Task: estimate the transition-state theory on HSE06-D3(BJ)//r2SCAN+rVV10 with a ωB97M-V cluster correction result for the etch step (*O)2SiF2 + COF2(g) → (*O)SiF3 + *OCOF (COF2 breaking the Si-O back bond; once the site has reacted with 1 HF) on fluorine-covered α-cristobalite SiO2(101) at 4.9 F atoms/nm² (A_cell = 1.63 nm²) (remark: r2SCAN+rVV10 missed its lab check on barriers).
Answer: log10 of the rate of crossing the barrier in s⁻¹ (from the gas at 1 Torr, per free site, 25 °C) -31.3, log10 of the rate of crossing the barrier in s⁻¹ (from the gas at 1 Torr, per free site, 250 °C) -17.8, log10 of the rate of crossing the barrier in s⁻¹ (from the gas at 1 Torr, per free site, 600 °C) -10.4, log10 of the rate constant of crossing the barrier in s⁻¹ (from the adsorbed state, 25 °C) -23.8 and log10 of the rate constant of crossing the barrier in s⁻¹ (from the adsorbed state, 250 °C) -9.2

Task: estimate the transition-state theory on r2SCAN+rVV10 result for the etch step H2O2(g) → H2O (near the surface, with no covalent bond to it) + O (on the site's own Si and its neighbour Si), with the surface's Si-Si (the named bond) parted (the first reaction of H2O2 near the Si-Si chain bond of (*Si)(*SiH)SiF2; once the site has reacted with 1 HF) on H-terminated Si(110) (one H per surface Si atom) (A_cell = 1.25 nm²) (remark: this method missed its lab check on barriers; another bond may react more easily).
Answer: log10 of the rate of crossing the barrier in s⁻¹ (from the gas at 1 Torr, per free site, 25 °C) 2.5, log10 of the rate of crossing the barrier in s⁻¹ (from the gas at 1 Torr, per free site, 250 °C) 2.2, log10 of the rate of crossing the barrier in s⁻¹ (from the gas at 1 Torr, per free site, 600 °C) 2.2, log10 of the rate constant of crossing the barrier in s⁻¹ (from the adsorbed state, 25 °C) 7.5, log10 of the rate constant of crossing the barrier in s⁻¹ (from the adsorbed state, 250 °C) 9.2 and log10 of the rate constant of crossing the barrier in s⁻¹ (from the adsorbed state, 600 °C) 10.1